Computed values

BCl3 adsorbed on bare monoclinic WO3(001) (coverage 0.92 per nm², intact) was studied in r2SCAN+rVV10, where its adsorbate charge state from Bader charge analysis (net charge, electron gain negative) equals 0.15 e and its vacuum level shift upon adsorption equals 0.77 eV.